Formula, Case, Functional, Remark, Shortest bond length Ni-Si [Å], Longest bond length Ni-Si [Å], Bond length Ni-Se (to the adsorbate) [Å]
"clean (010)-oriented NiSi surface (Pnma convention, b shorter than a and c)", "surface Ni atom (bonded to 4 Si, and to Se of the adsorbate; 0.1 Å above the adsorbate-free surface's top heavy atom) beside reacted H2Se (split into Se (on Ni and Si) and 2 × H (on Si)), surface concentration Γ = 0.89 nm⁻²", r2SCAN+rVV10, "the thin slab distorts; the surface is metastable, as it has a lower form; other products may be lower", 2.25, 2.39, 2.45